Calculated properties

PBEsol predicts that the band of the rock of CH3 bonded to N (one mode per cell) at the reacting site after the step O-H* + (O)2Hf(NEtMe)2* → (O)3Hf(NEtMe)* + HNEtMe (earlier: Hf(NEtMe)4 binds at O-H and loses NEtMe as HNEtMe, then the grafted group loses NEtMe as HNEtMe to another O-H) on a-SiO₂ with 4.1 surface OH sites per nm² (cell area 1.5 nm²) (remark: not checked against measurements; one small patch, and a learned potential made the glass; the product may have lower forms) has an out-of-plane IR intensity per cell of 0.0 km/mol.